First-principles data

## regular O atom near the interface of amorphous SiO2 on rutile SnO2(101), 1.9 Å into the amorphous SiO2 from interface 1, total charge +1, reaction: O-H → H on another O, sought towards the channel's middle
HISS + transition-state theory with a kT/h prefactor results
remark: one path at one site in one model; a route with other bond changes is lower; not checked against measurements
log10 of the ZPE-corrected forward rate constant in s⁻¹ at 125 °C: -0.4
log10 of the ZPE-corrected forward rate constant in s⁻¹ at 400 °C: 5.3
log10 of the ZPE-corrected reverse rate constant in s⁻¹ at 125 °C: 10.0
log10 of the ZPE-corrected reverse rate constant in s⁻¹ at 400 °C: 11.4

## normal Al-O bond in the near-interface region of Al2SiO5 on GaN(0001), 1.4 Å into the amorphous Al2SiO5 from interface 1, the Ga face, (0001), of GaN against Al2SiO5, total charge 0, reaction: Al-O + H2 → Al-H + H-O
r²SCAN+rVV10 + transition-state theory with a kT/h prefactor results
remark: one path at one site in one model; the bonds that change differ from those named; not checked against measurements
log10 of the ZPE-corrected forward rate constant in s⁻¹ at 125 °C: -19.1
log10 of the ZPE-corrected forward rate constant in s⁻¹ at 400 °C: -5.8
log10 of the ZPE-corrected reverse rate constant in s⁻¹ at 125 °C: 7.8
log10 of the ZPE-corrected reverse rate constant in s⁻¹ at 400 °C: 10.1

## regular O atom near the interface of SiO2 on 4H-SiC(1-100), 1.1 Å into the amorphous SiO2 from interface 1, total charge +1, reaction: H in a bond of the channel → H on the interface's O
HSE06 + transition-state theory with a kT/h prefactor results
remark: one path at one site in one model; not checked against measurements
log10 of the ZPE-corrected forward rate constant in s⁻¹ at 125 °C: -1.4
log10 of the ZPE-corrected forward rate constant in s⁻¹ at 400 °C: 4.7
log10 of the ZPE-corrected reverse rate constant in s⁻¹ at 125 °C: -11.3
log10 of the ZPE-corrected reverse rate constant in s⁻¹ at 400 °C: -1.2

## regular bond between two silicon atoms near the Si(001)/Si4O5N2 interface, 1.0 Å into the Si from interface 1, total charge 0, reaction: Si-Si + H2S → Si-SH + H-Si
r²SCAN + transition-state theory with a kT/h prefactor results
remark: one path at one site in one model; not checked against measurements
log10 of the ZPE-corrected forward rate constant in s⁻¹ at 125 °C: -6.5
log10 of the ZPE-corrected forward rate constant in s⁻¹ at 400 °C: 1.6
log10 of the ZPE-corrected reverse rate constant in s⁻¹ at 125 °C: 1.4
log10 of the ZPE-corrected reverse rate constant in s⁻¹ at 400 °C: 6.3

## Si dangling-bond defect backed by Ge, O and Si, one each, near the interface of HfO2/SiO2 on Si0.5Ge0.5(001) strained to Si, 0.7 Å into the Si0.5Ge0.5 from interface 1, the upper (001) face of Si0.5Ge0.5 against SiO2, total charge 0, reaction: Si• + NH3 → Si-NH2 + H
HSE06 + transition-state theory with a kT/h prefactor results
remark: one path at one site in one model; the molecule starts bonded to another atom; the released atom ends up bonded, not free; more than one step, with one saddle converged; not checked against measurements
log10 of the ZPE-corrected forward rate constant in s⁻¹ at 125 °C: -20.3
log10 of the ZPE-corrected forward rate constant in s⁻¹ at 400 °C: -6.5

## SiO2 layer on Si0.5Ge0.5(001) strained to match silicon in-plane, Si dangling bond (backed by two Si and one Ge, a model of the Pb1 centre) near the interface, 1.0 Å into the Si0.5Ge0.5 from interface 1, total charge 0, reaction: Si• + NH3 → Si-NH2 + H
HISS + transition-state theory with a kT/h prefactor results
remark: one path at one site in one model; the bonds that change differ from those named; the released atom ends up bonded, not free; not checked against measurements
log10 of the ZPE-corrected forward rate constant in s⁻¹ at 125 °C: -8.3
log10 of the ZPE-corrected forward rate constant in s⁻¹ at 400 °C: 0.6

## regular aluminum–oxygen bond near the interface of amorphous Al2O3 on SnO(001), 0.4 Å into the amorphous Al2O3 from interface 1, total charge 0, reaction: Al-O + H2 → Al-H + H-O
HISS + transition-state theory with a kT/h prefactor results
remark: one path at one site in one model; an end point may not be fully relaxed; may include a change elsewhere in the stack; not checked against measurements
log10 of the ZPE-corrected forward rate constant in s⁻¹ at 125 °C: 8.7
log10 of the ZPE-corrected forward rate constant in s⁻¹ at 400 °C: 10.7

## unsaturated bond on a Ge atom bonded to three other Ge atoms, close to the interface of GeO2 on Ge(001), 0.9 Å into the Ge from interface 1, total charge +1, reaction: Ge-H → bare Ge + H in a nearby bond
HISS + transition-state theory with a kT/h prefactor results
remark: one path at one site in one model; a carrier stays in the bands, so the reacting atoms have another charge; not checked against measurements
log10 of the ZPE-corrected forward rate constant in s⁻¹ at 125 °C: -15.6
log10 of the ZPE-corrected forward rate constant in s⁻¹ at 400 °C: -3.7
log10 of the ZPE-corrected reverse rate constant in s⁻¹ at 125 °C: 3.5
log10 of the ZPE-corrected reverse rate constant in s⁻¹ at 400 °C: 7.5

## model 3 of the SiO2/Si(001) interface, Si dangling bond (backed by three Si, a centre of the Pb family) near the interface, 0.9 Å into the Si from interface 1, total charge 0, reaction: Si-H + NH3 → Si-NH2 + H2
HISS + transition-state theory with a kT/h prefactor results
remark: one path at one site in one model; not checked against measurements
log10 of the ZPE-corrected forward rate constant in s⁻¹ at 125 °C: -4.4
log10 of the ZPE-corrected forward rate constant in s⁻¹ at 400 °C: 2.9
log10 of the ZPE-corrected reverse rate constant in s⁻¹ at 125 °C: -3.6
log10 of the ZPE-corrected reverse rate constant in s⁻¹ at 400 °C: 3.4